First-principles data

Crystal, System, Theory, Remark, Intrinsic coercive field from the path's steepest slope (forward) [MV/cm], Intrinsic coercive field from the path's steepest slope (backward) [MV/cm]
polar orthorhombic ZrO₂ (space group 29) with cation-site Pb at 3.12% and compensating O vacancies on 1.56% of the O sublattice, "stress-free, one Zr₃₁PbO₆₃ SQS, homogeneous ferroelectric reversal along the tetragonal-mediated path", GGA-PBEsol, the same calculation in r2SCAN+rVV10 missed its lab check; real films switch at far lower fields, 9.1, 3.6
Pca2₁ HfO₂ with 6.25% Ti on the cation sites, "(111)-oriented film at -3% epitaxial strain, biaxial, one Hf₃₀Ti₂O₆₄ special quasirandom structure, uniform switching in which polar layers become spacers and vice versa", LDA, the same calculation in r2SCAN+rVV10 missed its lab check; real films switch at far lower fields, 12.4, 12.4
wurtzite AlN co-doped with Ca (4.17% of cation sites) and Ta (2.08% of cation sites), "stress-free, single Al₄₅Ca₂TaN₄₈ special quasirandom structure, collective polarization reversal through the hexagonal-BN-like intermediate", r²SCAN+rVV10, this method missed its lab check; real films switch at far lower fields, 28.0, 28.0
polar orthorhombic (Pca21) ZrO2 with Gd on 6.25% of the cation sites and compensating vacancies on 1.56% of the O sites, "(001) film at -1% biaxial strain, one quasi-random Zr30Gd2O63 cell, uniform polarization reversal with oxygen crossing the cation planes, through Pbcm", r²SCAN+rVV10, this method missed its lab check; real films switch at far lower fields, 16.2, 14.8
V-substituted orthorhombic Pca2_1 ZrO₂ (V on 12.5% of cation sites) compensated by vacancies on 3.12% of cation sites, "fully relaxed at zero stress, one Zr₂₇V₄O₆₄ special quasirandom structure, uniform switching path that exchanges the polar and spacer layers", r²SCAN+rVV10, this method missed its lab check; real films switch at far lower fields, 8.7, 6.8
Pca2₁ HfO₂ with 12.5% Ce on the cation sites, "fully relaxed at zero stress, one Hf₂₈Ce₄O₆₄ special quasirandom structure, uniform switching path that exchanges the polar and spacer layers", LDA, the same calculation in r2SCAN+rVV10 missed its lab check; another path to the same state is lower; real films switch at far lower fields, 19.2, 17.6
polar orthorhombic (Pca21) ZrO2 with Ce on 6.25% of the cation sites, "stress-free, one quasi-random Zr30Ce2O64 cell, uniform polarization reversal through the tetragonal structure", r²SCAN, the same calculation in r2SCAN+rVV10 missed its lab check; real films switch at far lower fields, 8.6, 8.3
"polar orthorhombic ZrO₂ (space group Pca2_1) with compensating V_O on 1.56% of O sites and Y on 6.25% of cation sites, the dopants filling adjacent cation planes normal to the b axis in turn", "zero stress, Zr₃₀Y₂O₆₃ supercell, homogeneous switching with the polar and spacer layers exchanging roles", r²SCAN, the same calculation in r2SCAN+rVV10 missed its lab check; real films switch at far lower fields, 7.4, 6.2
polar orthorhombic (Pca21) ZrO₂ with Y on 3.12% of the cation sites and Ta on 3.12% of the cation sites, "fully relaxed at zero stress, one Zr₃₀YTaO₆₄ special quasirandom structure, uniform switching path that exchanges the polar and spacer layers", r²SCAN, the same calculation in r2SCAN+rVV10 missed its lab check; another path to the same state is lower; real films switch at far lower fields, 12.2, 12.2
polar orthorhombic HfO₂ (space group 29) with cation-site Al at 6.25% and compensating O vacancies on 1.56% of the O sublattice, "(111) epitaxial film, biaxial strain of +1%, alloy modelled by one Hf₃₀Al₂O₆₃ SQS, spatially uniform switching by oxygen transit through the metal planes, via Pbcm", r²SCAN, the same calculation in r2SCAN+rVV10 missed its lab check; real films switch at far lower fields, 18.7, 18.3
wurtzite ZnO with Be on 41.7% of the cation sites, "stress-free, one quasi-random Zn28Be20O48 cell, uniform polarization reversal through the layered hexagonal structure", r²SCAN+rVV10, this method missed its lab check; real films switch at far lower fields, 30.4, 31.6
"o-ZrO₂ (Pca2₁, polar)", "(111) thin film, -1% biaxial misfit strain, collective polarization reversal passing through the tetragonal structure", r²SCAN, the same calculation in r2SCAN+rVV10 missed its lab check; real films switch at far lower fields, 10.1, 10.0
w-AlN:Gd with Gd at 4.17% of cation sites, "stress-free, single Al₄₆Gd₂N₄₈ special quasirandom structure, collective polarization reversal through the hexagonal-BN-like intermediate", r²SCAN, the same calculation in r2SCAN+rVV10 missed its lab check; real films switch at far lower fields, 31.8, 31.8
"GaN (wurtzite), Sc content 33.3% of all cation sites, adjacent basal planes filled in turn by Sc", "homogeneous ferroelectric switching via the layered hexagonal (h-BN-like) state, Ga₃₂Sc₁₆N₄₈ supercell, zero external stress", r²SCAN, the same calculation in r2SCAN+rVV10 missed its lab check; real films switch at far lower fields, 29.4, 26.9
Pca2₁ ZrO₂ with 6.25% Ti on the cation sites, "ε = -2% (biaxial), (001) film, Zr₃₀Ti₂O₆₄ SQS supercell, uniform P reversal along the tetragonal-mediated path", GGA-PBEsol, the same calculation in r2SCAN+rVV10 missed its lab check; real films switch at far lower fields, 9.9, 11.0
polar orthorhombic ZrO₂ (space group 29) with cation-site Sr at 3.12% and compensating O vacancies on 1.56% of the O sublattice, "(001)-oriented film at -2% epitaxial strain, biaxial, one Zr₃₁SrO₆₃ special quasirandom structure, uniform switching in which polar layers become spacers and vice versa", r²SCAN, the same calculation in r2SCAN+rVV10 missed its lab check; real films switch at far lower fields, 9.1, 7.3